Computed values

Cu₂InGaO₄ (P-6m2, No. 187), under uniaxial strain of +0.75% in the [0001] direction by SevenNet-l3i5+D3(BJ) (machine-learned potential) => lowest optical-branch frequency at the BZ center (negative for an imaginary mode) 28.77 cm⁻¹
HfZrNbN3 (P3m1) by PET-OMAD-S (machine-learned potential) => lowest optical-branch frequency at the BZ center (negative for an imaginary mode) 120.1 cm⁻¹
ZrPdS₄ (P2/m, No. 10) by r2SCAN+rVV10 => lowest optical-branch frequency at the BZ center (negative for an imaginary mode) -76.85 cm⁻¹
Ba₂BiNbO₆ (P4/mmm, No. 123) by SevenNet-0 (machine-learned potential) => lowest optical-branch frequency at the BZ center (negative for an imaginary mode) -211.1 cm⁻¹
cubic BaTiO₃, +2% biaxial strain parallel to (001), zero out-of-plane strain by PET-OMat-S (machine-learned potential) => lowest optical-branch frequency at the BZ center (negative for an imaginary mode) -326.5 cm⁻¹
HfZrSn₂O₈ (Pmmm, No. 47) by PBE => lowest optical-branch frequency at the BZ center (negative for an imaginary mode) 64.00 cm⁻¹
CaSeO4 (I41/a), on the lattice of CaMoO4 by PBEsol => lowest optical-branch frequency at the BZ center (negative for an imaginary mode) 144.0 cm⁻¹
quartz (SiO₂) (P3₂21, No. 154), +3% biaxial strain parallel to (0001), zero out-of-plane strain by PBE => lowest optical-branch frequency at the BZ center (negative for an imaginary mode) 33.49 cm⁻¹, average high-frequency dielectric constant 2.353, direction-averaged n(0) 1.534, optical birefringence (extraordinary minus ordinary) -0.001 [measured: unstrained SiO2 (quartz, P3121): refractive index 1.55 (average index), size of the birefringence 0.0091 (single crystal, at 589 nm, positive uniaxial); unstrained SiO2 (α-quartz, P3121): electronic permittivity 2.4]
HfZr₃Ru₂N₆ (P-3m1, No. 164) by MACE-MPA-0 (machine-learned potential) => lowest optical-branch frequency at the BZ center (negative for an imaginary mode) 45.66 cm⁻¹
rutile GeO2 (P42/mnm), +2% uniaxial strain along [001] by PBEsol => lowest optical-branch frequency at the BZ center (negative for an imaginary mode) 154.5 cm⁻¹
IrSi (P2₁3, No. 198) by LDA => lowest optical-branch frequency at the BZ center (negative for an imaginary mode) 119.0 cm⁻¹
HP3-SiS₂ by PBE => lowest optical-branch frequency at the BZ center (negative for an imaginary mode) 117.2 cm⁻¹
ScPO₄ (I-4, No. 82), +2.4% biaxial strain parallel to (001), zero out-of-plane strain by PET-OMAD-S (machine-learned potential) => lowest optical-branch frequency at the BZ center (negative for an imaginary mode) 115.1 cm⁻¹
WMoS₂Se₂, isolated sheet, isotropic in-plane strain of +0.8% by PBE => lowest optical-branch frequency at the BZ center (negative for an imaginary mode) 62.12 cm⁻¹
Cu₂TlGaS₄ (I-4, No. 82) by SevenNet-l3i5 (machine-learned potential) => lowest optical-branch frequency at the BZ center (negative for an imaginary mode) 64.78 cm⁻¹
α-AgAlO₂, under uniaxial strain of -3.6% in the [0001] direction by PBE => lowest optical-branch frequency at the BZ center (negative for an imaginary mode) 86.79 cm⁻¹
Hf₂NSe (Pmm2, No. 25) by MACE-MPA-0 (machine-learned potential) => lowest optical-branch frequency at the BZ center (negative for an imaginary mode) 77.35 cm⁻¹
AgLi₂Sb (Fm-3m, No. 225) by r²SCAN => lowest optical-branch frequency at the BZ center (negative for an imaginary mode) 53.43 cm⁻¹
Pd2Si (Pnma) by PBE => lowest optical-branch frequency at the BZ center (negative for an imaginary mode) 57.25 cm⁻¹
Mg₂Zn₃S₄Se (R3m, No. 160) by PET-MAD-S 1.6 (machine-learned potential) => lowest optical-branch frequency at the BZ center (negative for an imaginary mode) 39.48 cm⁻¹
CaH₂O₂, isolated sheet, isotropic in-plane strain of +3% by MACE-MPA-0 (machine-learned potential) => lowest optical-branch frequency at the BZ center (negative for an imaginary mode) 240.7 cm⁻¹
K₅NaS₃ (P-62m, No. 189) by vdW-DF2 => lowest optical-branch frequency at the BZ center (negative for an imaginary mode) -63.88 cm⁻¹
trigonal Te (P3₂21, No. 154), under uniaxial strain of +3.6% in the [0001] direction by PBE+D3(BJ) => lowest optical-branch frequency at the BZ center (negative for an imaginary mode) 76.86 cm⁻¹
HfZrC₂ (R-3m, No. 166), biaxial ε∥ = +2%, (0001) plane by PET-MAD-S 1.6 (machine-learned potential) => lowest optical-branch frequency at the BZ center (negative for an imaginary mode) 133.8 cm⁻¹
epsilon-FeSi (P213), -0.8% biaxial strain in the (001) plane by PBEsol => lowest optical-branch frequency at the BZ center (negative for an imaginary mode) 212.5 cm⁻¹
GaAlAsSb (Pmm2, No. 25) by PBE => lowest optical-branch frequency at the BZ center (negative for an imaginary mode) 67.10 cm⁻¹
rock salt PbSe, +2% biaxial strain parallel to (111), zero out-of-plane strain by PET-OMAD-S (machine-learned potential) => lowest optical-branch frequency at the BZ center (negative for an imaginary mode) 20.35 cm⁻¹
Si₃As₄ (P31c, No. 159), -3.6% biaxial strain parallel to (0001), zero out-of-plane strain by PET-MAD-S 1.6+D3(BJ) (machine-learned potential) => lowest optical-branch frequency at the BZ center (negative for an imaginary mode) 58.99 cm⁻¹
Sc₂InN₃ (Immm, No. 71), biaxial ε∥ = +2.4%, (001) plane by PBEsol => lowest optical-branch frequency at the BZ center (negative for an imaginary mode) 130.3 cm⁻¹, average high-frequency dielectric constant 9.727, direction-averaged n(0) 3.119
InGa₄AlP₆ (R3, No. 146), biaxial ε∥ = -2%, (0001) plane by r2SCAN+D3(BJ) => lowest optical-branch frequency at the BZ center (negative for an imaginary mode) 72.97 cm⁻¹, average high-frequency dielectric constant 8.877, direction-averaged n(0) 2.979
Th2Cu (I4/mcm) by r²SCAN => lowest optical-branch frequency at the BZ center (negative for an imaginary mode) 27.54 cm⁻¹
SiGe (P-3m1, No. 164), biaxial ε∥ = +0.8%, (11-20) plane by Tersoff (force field) => lowest optical-branch frequency at the BZ center (negative for an imaginary mode) 142.8 cm⁻¹